PBEsol+U gives BaV₃(BO₃)₄ in P1, No. 1 a peak electromechanical coupling k² of the shear thickness mode of 4.5 %, a largest effective e31 of a substrate-clamped film of 0.91 C m⁻² and a maximum energy harvesting figure of merit of 5.6 GPa. r2SCAN meta-GGA gives trilithium tantalate in P2/c, No. 13 a Fröhlich polaron constant α of conduction electrons of 3.60, a conduction-band polaron binding energy of 309 meV, an electron-polaron mass m_pol of 3.5 mₑ and a mean polar LO phonon energy of 82 meV. r2SCAN meta-GGA predicts that PrZn3 in Pnma has a plasma frequency of 3.2 eV, an RMS Fermi speed of 0.35 ×10⁶ m/s, a ħω_ln of 9.6 meV, an Allen–Dynes root-mean-square phonon frequency ω2 of 12 meV, an Eliashberg function moment 2∫ω α²F(ω) dω of 110 meV² and a median phonon energy weighted by α²F(ω)/ω of 9.6 meV. HSE06 hybrid DFT gives SrTa₂V₂O₁₁ in Cm, No. 8 an optical dielectric constant of 3.90, a refr. index of 1.98, a n_max − n_min of 0.114, a reflectance R (hν < Eg) of 0.108 and an electronic contribution to the polarizability of 27.9 Å³ per formula unit. r²SCAN+U gives AgNiAlF6 in P-31c (at 600 K) a cutoff frequency for 50% of the phonon heat transport of 59 cm⁻¹ and a cutoff frequency for 90% of the phonon heat transport of 262 cm⁻¹. r²SCAN+rVV10 predicts that FrZnI3 in Cmc21 has a Fr a-axis RMS displacement at 298 K of 0.203 angstrom, an rms displacement of Fr along the b axis at 298 K of 0.231 angstrom, a root-mean-square displacement of francium along the c axis at 298 K of 0.182 angstrom, a Zn a-axis RMS displacement at 298 K of 0.148 angstrom, an rms displacement of Zn along the b axis at 298 K of 0.175 angstrom and a root-mean-square displacement of zinc along the c axis at 298 K of 0.165 angstrom. r2SCAN meta-GGA gives SrNi2P2 in I4/mmm a mean linear thermal expansivity at 100 K of 9.0 ×10⁻⁶ K⁻¹, a mean linear thermal expansivity at 200 K of 12.2 ×10⁻⁶ K⁻¹, a mean linear thermal expansivity at room temperature of 13.2 ×10⁻⁶ K⁻¹, a mean linear thermal expansivity at 400 K of 13.6 ×10⁻⁶ K⁻¹, a mean linear thermal expansivity at 500 K of 13.8 ×10⁻⁶ K⁻¹ and a mean linear thermal expansivity at 700 K of 13.9 ×10⁻⁶ K⁻¹. HSE06 with spin–orbit coupling gives electrons in CaAgBi in P6₃mc, No. 186 a thermopower at 600 K for a doping level of 1e+18 cm⁻³ of -62 uV/K, a thermopower at 600 K for a doping level of 1e+19 cm⁻³ of -67 uV/K, a thermopower at 600 K for a doping level of 1e+20 cm⁻³ of -97 uV/K and a thermopower at 600 K for a doping level of 1e+21 cm⁻³ of -90 uV/K. r2SCAN meta-GGA gives CoNiSi₄ in P4/mmm, No. 123 a nearest-neighbour Co–Si distance of 2.30 angstrom and a nearest-neighbour Ni–Si distance of 2.32 angstrom. r2SCAN meta-GGA predicts that Cs₂ZnH₄ in Pnma, No. 62 has a one-dimensional r.m.s. amplitude of vibration of cesium atoms at 298 K of 0.165 angstrom, a one-dimensional r.m.s. amplitude of vibration of zinc atoms at 298 K of 0.145 angstrom and a one-dimensional r.m.s. amplitude of vibration of hydrogen atoms at 298 K of 0.221 angstrom. r²SCAN+rVV10 predicts that Cs₃InO₃ in P2₁/c, No. 14 (temperature: 300 K) has a third- to second-order force ratio F3/F2 in percent at classical thermal displacements of 24, a four-phonon percentage of the total scattering rate of heat-carrying phonons of 13 and a percentage of lattice thermal conductivity from wave-like tunnelling of 36. r²SCAN+rVV10 gives GaTe in R3m (at 300 K) a median phonon mean free path for heat conduction of 100 nm, a median phonon group velocity (heat-carrying modes) of 1.8 km/s and a median relaxation time of heat-carrying phonons of 48 ps. r²SCAN+U gives GaCrF₆ in R3̄, No. 148 a net spin moment of 0.4 μB per atom. r2SCAN meta-GGA gives Sr₂VO₃(PO₄) in Cm, No. 8 an isochoric specific heat capacity (298 K) of 0.534 kJ/(kg K). HSE06 with spin–orbit coupling gives Ba₂GeTe₂Se₂ in P2₁/m, No. 11 a thermopower S (undoped, best-conducting direction, 900 K) of -623 uV/K, a thermoelectric power of the undoped crystal along its second-best conducting axis at 900 K of 345 uV/K and a thermopower S at 900 K (undoped, direction of third-highest electrical conductivity) of 688 uV/K. r2SCAN meta-GGA predicts that BeGeAsP in Cc, No. 9 (temperature: 300 K) has a lattice thermal conductivity along the a axis within a single 100 nm grain of 14 W/(m·K), a phonon thermal conductivity in the b direction inside one 100 nm grain of 13 W/(m·K) and a c-axis κph within one 100 nm crystallite of 14 W/(m·K).